At the r2SCAN level, Ga2 Ni4 Sr3 [C2/m, monoclinic] shows a DOS(EF) of 0.56 per eV per atom.

According to r2SCAN, Ca1 Ga1 Pt2 [R-3m, rhombohedral] has a DOS(EF) of 0.38 per eV per atom.

According to r2SCAN, Fe6 Mn6 Zr1 [Cm, monoclinic] has a DOS(EF) of 0.52 per eV per atom.

According to r2SCAN, Au1 N2 Ni6 Zn1 [Fm-3m, cubic] has a DOS(EF) of 0.82 per eV per atom.

According to r2SCAN, Bi5 Ga1 Pd4 [C2/m, monoclinic] has a DOS(EF) of 0.39 per eV per atom.

At the r2SCAN level, Hf2 Pd1 Zn16 [R3m, rhombohedral] shows a DOS(EF) of 0.27 per eV per atom.

At the r2SCAN level, Y2AlSn2 [Immm] shows a DOS(EF) of 0.49 per eV per atom.

According to r2SCAN, HfTi7N8 [Fm-3m] has a DOS(EF) of 0.43 per eV per atom.

At the r2SCAN level, Hf4 Zn1 Zr1 [P4/mmm, tetragonal] shows a DOS(EF) of 1.10 per eV per atom.

According to r2SCAN, C2 Fe5 Mn5 Si2 [Cmcm, orthorhombic] has a DOS(EF) of 0.46 per eV per atom.

At the r2SCAN level, Ag3 Ga12 Zn1 [P4/mmm, tetragonal] shows a DOS(EF) of 0.36 per eV per atom.

According to r2SCAN, Ca1 Ge2 Zn3 [C2/m, monoclinic] has a DOS(EF) of 0.19 per eV per atom.

At the r2SCAN level, Cu1 La2 Rh2 [C2/c, monoclinic] shows a DOS(EF) of 0.59 per eV per atom.

At the r2SCAN+rVV10 level, Bi2 In2 K3 [Immm, orthorhombic] shows a DOS(EF) of 0.23 per eV per atom.

At the r2SCAN level, Cu10 La12 O31 [C2, monoclinic] shows a DOS(EF) of 0.12 per eV per atom.

At the r2SCAN level, Rh2 Ta1 [C2/m, monoclinic] shows a DOS(EF) of 0.64 per eV per atom.